First-principles data

Crystal	Space group	Case	Method	Remark	Result	experiment
Bi1 C2 Cu1 O6	P212121, no. 19	-	r²SCAN+rVV10	-	volume 13.4 Å3/atom	-
K1 Mg2 Sb1 Te1	Pnma, no. 62	-	HSE06+D3	-	volume 30.0 Å3/atom	-
Fe5Co3	P4/mbm	-	r2SCAN meta-GGA	-	maximum magnetic moment on an individual atom 3.04 μB; μ_0M_s 2.45 T; absolute spin polarisation at the Fermi level 3 %; E(lowest non-FM order) − E(FM) 107 meV per magnetic atom	-
O4 Pr1 V1(1 0 0) surface	I41/amd, no. 141	-	r2SCAN meta-GGA	4f levels left out	ionization energy 7.34 eV	-
BaGeO2(SO4)	P21/c	-	r2SCAN meta-GGA	-	calculated density 4.26 g/cm3; energy relative to competing phases 77 meV atom⁻¹; cohesive energy of the solid 5.04 eV atom⁻¹	-
Ba2NiZn2P3	P63/mmc	double counting: fixed, kelvin: 600	PBEsol+DMFT at 600 K with a fixed double counting	-	smaller of the magnetic-ion shares of the valence and conduction band edge states in DMFT, taken as 0 when no gap exists or a wide band sets it 0.00 %	-
Ni5Si	Cmmm	-	r²SCAN+DMFT at 600 K with a fixed double counting, paramagnetic	-	DMFT spectral gap in the paramagnetic state 0.0 eV; largest equal-time local moment ⟨m_z²⟩^(1/2) from dynamical mean-field theory (DMFT) 0.99 μB; maximum persistent local magnetic moment along one axis in the paramagnetic state (DMFT) 0.13 μB	-
O2 V1	I41/amd, no. 141	-	r²SCAN+U	-	calculated density 4.19 g/cm3; energy relative to competing phases 63 meV atom⁻¹	O2 V1 (P21/c): density = 4.65 g/cm³
O6 Re1 U1	R32, no. 155	-	r²SCAN+rVV10	-	net spin moment 0.00 μ_B/atom	-
SrCr3Si	P4/nmm	-	r2SCAN meta-GGA	-	calculated density 4.67 g/cm3; energy relative to competing phases 70 meV atom⁻¹; cohesive energy of the solid 3.53 eV atom⁻¹	-
Ag1 Al3 O5	P-1, no. 2	-	r2SCAN meta-GGA	-	calculated density 4.97 g/cm3; energy relative to competing phases 37 meV atom⁻¹; cohesive energy of the solid 5.87 eV atom⁻¹	-
Mo5 P3	P21/m, no. 11	-	r²SCAN+rVV10	-	volume 14.4 Å3/atom	-
N1 O5 Sc1 Y2 Zr1	P1, no. 1	-	r2SCAN meta-GGA	-	ΔH_f -3.43 eV atom⁻¹	-
Ga5 Ge2	C2/m, no. 12	-	r2SCAN meta-GGA	-	calculated density 4.77 g/cm3; energy relative to competing phases 19 meV atom⁻¹; cohesive energy of the solid 3.12 eV atom⁻¹	-
tetragonal Zn2TiO4	-	-	HSE06 hybrid DFT	-	theoretical minimum vertical gap between the valence and conduction bands 4.16 eV	Zn2TiO4 (cubic inverse spinel, Fd-3m): optical gap = 3.44 eV (direct Tauc plot, phase assigned within multiphase powder, diffuse reflectance Tauc plot)
O10 Rh3 V2	P42/mnm, no. 136	-	r2SCAN meta-GGA	-	volume 10.1 Å3/atom	-